Computed values

r2SCAN+rVV10 run on clean TiN(100), reaction CF3C2H4SH → C3H4F3S* + H* (by C-H scission, with the H going to the surface's N), 1.16 nm² of surface per supercell finished: Bader partial charge on the reacting Ti atom in the transition-state structure = 1.84 e, Bader partial charge on the reacting N atom in the transition-state structure = -1.74 e, Bader partial charge on the reacting C atom in the transition-state structure = -0.20 e, Bader partial charge on the reacting H atom in the transition-state structure = 0.35 e